First-principles data

breaking of the Si-O bond in a cluster model of SiO2, SiF3-OSi(OH)F2, on reaction with H3PO4 in the aqueous phase, 3 further explicit waters, etchant at 1 mol/L, associative path / PBE0-D3(BJ)/SMD//B3LYP-D4 (remark: this method missed its lab check) / complexation free energy at 25 °C (reactant complex minus separated reactants) 1.1 kJ/mol / relative Gibbs energy of intermediate 1 (adduct, 25 °C, separated reactants = 0) -14.2 kJ/mol / Gibbs energy at 25 °C of the second transition state, where the silicon–oxygen bond forms, referenced to infinitely separated reactants 14.1 kJ/mol / ΔG of the second intermediate vs. separated reactants (adduct, 25 °C) 15.0 kJ/mol / G_rel of the 3rd TS (Si–O bond scission with H transfer, T = 25 °C, zero at isolated reactants) 38.3 kJ/mol / Gibbs free energy of the product complex relative to the separated reactants at 25 °C 21.2 kJ/mol
the aqueous oxidation of the Si-Si bond of Si(SiH3)3-SiH3 (a cluster model of silicon) by peracetic acid, 3 further explicit waters, etchant at 1 mol/L, one-step oxidation / ωB97M-V/SMD//B3LYP-D4 (remark: this method missed its lab check) / complexation free energy at 25 °C (reactant complex minus separated reactants) 23.0 kJ/mol / Gibbs energy of the transition state relative to the separated reactants (2 Si-O bonds form, Si-Si breaks, O-O breaks and 3 H transfers, 25 °C) 108.0 kJ/mol / Gibbs free energy of the product complex relative to the separated reactants at 25 °C -445.6 kJ/mol
the aqueous cleavage of the Si-O bond of Si(OSi(OH)3)(OH)2-OSi(OH)3 (a cluster model of SiO2) by HF, 3 further explicit waters, etchant at 1 mol/L, associative path / ωB97M-V/C-PCM//B3LYP-D4 (remark: this method missed its lab check) / complexation free energy at 25 °C (reactant complex minus separated reactants) 7.5 kJ/mol / ΔG_TS1 relative to the sum of the isolated reactants (Si–F bond making, T = 25 °C) 57.5 kJ/mol / relative Gibbs energy of intermediate 1 (adduct, 25 °C, separated reactants = 0) 37.3 kJ/mol / ΔG‡(TS2, H transfer) measured from the separated reactants at 25 °C 38.1 kJ/mol / ΔG of the second intermediate vs. separated reactants (adduct, 25 °C) 30.6 kJ/mol / Gibbs energy ΔG of the Si–O bond-breaking transition state TS3 at 25 °C referenced to infinitely separated reactants 30.2 kJ/mol
breaking of the Si-O bond in a cluster model of SiO2, Si(OH)2F-OSiH3, on reaction with NH3 in the aqueous phase, 3 further explicit waters, etchant at 1 mol/L, associative path / ωB97M-V/C-PCM//B3LYP-D4 (remark: this method missed its lab check) / complexation free energy at 25 °C (reactant complex minus separated reactants) 15.5 kJ/mol / ΔG_TS1 relative to the sum of the isolated reactants (Si–N bond making, T = 25 °C) 40.8 kJ/mol / relative Gibbs energy of intermediate 1 (adduct, 25 °C, separated reactants = 0) 22.7 kJ/mol / Gibbs energy at 25 °C of the second transition state, where the silicon–oxygen bond forms, referenced to infinitely separated reactants 64.8 kJ/mol / ΔG of the second intermediate vs. separated reactants (adduct, 25 °C) 61.1 kJ/mol / TS3 Gibbs energy vs. free reactants (3 H transfers, 25 °C) 101.1 kJ/mol
HF2⁻-induced splitting of Sc(OH)F(H2O)-OSc(OH)2(H2O) (Sc2O3 model cluster) at its Sc–O bond under aqueous conditions, 3 further explicit waters, etchant at 1 mol/L, a path on which the metal first binds the new group / LC-ωPBE-D3(BJ)/SMD//B3LYP-D4 (remark: this method missed its lab check; includes the metal's uptake of water; the metal may hold too few waters; forms with a further bridge, which can be much lower, were left out) / complexation free energy at 25 °C (reactant complex minus separated reactants) -44.2 kJ/mol / ΔG_TS1 relative to the sum of the isolated reactants (Sc–F bond making, T = 25 °C) -38.5 kJ/mol / G_rel of the 1st intermediate (intact bond, new metal-bound group other than H2O, T = 25 °C, referenced to separated reactants) -105.2 kJ/mol / Gibbs energy at 25 °C of the second transition state, where the scandium–fluorine bond forms, referenced to infinitely separated reactants -71.2 kJ/mol / ΔG of the second intermediate vs. separated reactants (bond intact, new ligand other than H2O on the metal, 25 °C) -128.7 kJ/mol / Gibbs energy ΔG of the Sc–O bond-breaking transition state TS3 at 25 °C referenced to infinitely separated reactants -76.5 kJ/mol
silicon nitride wet-etch step in which aqueous H3O⁺ breaks the Si-N bond of the model cluster Si(NH2)3-NHSi(NH2)3 by acid hydrolysis, 3 further explicit waters, etchant at 1 mol/L, associative path / LC-ωPBE-D3(BJ)/SMD//B3LYP-D4 (remark: this method missed its lab check) / complexation free energy at 25 °C (reactant complex minus separated reactants) -47.3 kJ/mol / ΔG_TS1 relative to the sum of the isolated reactants (Si–O bond making, T = 25 °C) -13.9 kJ/mol / relative Gibbs energy of intermediate 1 (adduct, 25 °C, separated reactants = 0) -37.8 kJ/mol / ΔG of the second intermediate vs. separated reactants (adduct, 25 °C) -60.9 kJ/mol / ΔG‡ for H transfer via TS3 measured from the separated reactants at 25 °C -56.8 kJ/mol / Gibbs free energy of the third intermediate (adduct) relative to the separated reactants at 25 °C -93.7 kJ/mol
the aqueous cleavage of the Al-N bond of Al(OH)2(H2O)-NHAl(OH)2(H2O) (a cluster model of AlN) by acid hydrolysis with H3O⁺, 3 further explicit waters, etchant at 1 mol/L, hydrolysis / DLPNO-CCSD(T)/CBS//B3LYP-D4 plus ωB97M-V/SMD solvation (remark: this method missed its lab check; includes the metal's uptake of water; the metal may hold too few waters; forms with a further bridge, which can be much lower, were left out) / complexation free energy at 25 °C (reactant complex minus separated reactants) -25.7 kJ/mol / Gibbs free energy of activation for Al–N bond cleavage at 25 °C relative to the separated reactants 38.6 kJ/mol / Gibbs free energy of the product complex relative to the separated reactants at 25 °C -58.5 kJ/mol
the aqueous cleavage of the Ge-Ge bond of Ge(GeH3)(SiH3)(OH)-GeH3 (a cluster model of SiGe) by water, 3 further explicit waters, in pure water, direct path with no adduct / r²SCAN-D4/SMD//B3LYP-D4 (remark: this method missed its lab check) / complexation free energy at 25 °C (reactant complex minus separated reactants) 12.6 kJ/mol / Gibbs energy of the transition state relative to the separated reactants (Ge-O forms, Ge-Ge breaks and H transfer, 25 °C) 140.4 kJ/mol / Gibbs free energy of the product complex relative to the separated reactants at 25 °C 19.2 kJ/mol
Si-Si bond oxidation by peracetic acid in water (Si cluster model SiH2(OH)-SiH2F), 3 further explicit waters, etchant at 1 mol/L, multistep oxidation / PBE0-D3(BJ)/SMD//B3LYP-D4 (remark: this method missed its lab check) / complexation free energy at 25 °C (reactant complex minus separated reactants) 11.9 kJ/mol / relative Gibbs energy of the intermediate (bond unbroken, 25 °C, separated reactants = 0) 27.7 kJ/mol / relative Gibbs energy of TS2 at 25 °C (forming Si–O, breaking Si–Si and O–O, separated reactants = 0) 51.6 kJ/mol / Gibbs free energy of the product complex relative to the separated reactants at 25 °C -536.3 kJ/mol
Ge–Ge bond scission in Ge(GeH3)(SiH3)(OH)-GeH3 (SiGe cluster model) by aqueous F⁻, 3 further explicit waters, etchant at 1 mol/L, direct path with no adduct / ωB97M-V/SMD//B3LYP-D4 (remark: this method missed its lab check) / complexation free energy at 25 °C (reactant complex minus separated reactants) 27.2 kJ/mol / Gibbs free energy change from the separated reactants to the bond-cleaved intermediate bearing a new group on the central atom at 25 °C 111.2 kJ/mol / ΔG‡(TS2, H transfer) measured from the separated reactants at 25 °C 132.2 kJ/mol / Gibbs free energy of the product complex relative to the separated reactants at 25 °C 46.5 kJ/mol
aqueous cleavage of the In-O bond of In(OH)2(H2O)-OGa(OH)2(H2O) (a cluster model of an oxide of In, Ga, Zn or Sn, such as IGZO or ITO) by HF with H3O⁺, 3 further explicit waters, etchant at 1 mol/L, its parts already together, a path on which the metal first binds the new group / ωB97M-V/SMD//B3LYP-D4 (remark: this method missed its lab check; includes the metal's uptake of water; the metal may hold too few waters; forms with a further bridge, which can be much lower, were left out) / complexation free energy at 25 °C (reactant complex minus separated reactants) -117.1 kJ/mol / ΔG_TS1 relative to the sum of the isolated reactants (In–F bond making, T = 25 °C) -87.3 kJ/mol / relative Gibbs energy ΔG of the intermediate (bond uncleaved, incoming non-water group bound to the metal, 25 °C, separated reactants as zero) -130.6 kJ/mol / ΔG‡(TS2) with respect to the separated reactants for In–O bond scission at 25 °C -74.1 kJ/mol / Gibbs free energy of the product complex relative to the separated reactants at 25 °C -118.2 kJ/mol
Si-Si bond cleavage in SiH(OSiH3)(SiH3)-SiH3 (a cluster model of the native oxide on silicon) by HF2⁻ in aqueous solution, 3 further explicit waters, etchant at 1 mol/L, associative path / ωB97M-V/SMD//B3LYP-D4 (remark: this method missed its lab check) / complexation free energy at 25 °C (reactant complex minus separated reactants) 35.0 kJ/mol / relative Gibbs energy of intermediate 1 (adduct, 25 °C, separated reactants = 0) 33.4 kJ/mol / free energy of the Si–Si cleavage transition state TS2 at 25 °C relative to the reactants at infinite separation 65.9 kJ/mol / G_rel of intermediate 2 after bond scission and attachment of a new group to the center (25 °C, reference: separated reactants) 60.7 kJ/mol / TS3 Gibbs energy vs. free reactants (2 H transfers, 25 °C) 68.0 kJ/mol / Gibbs free energy of the product complex relative to the separated reactants at 25 °C -104.3 kJ/mol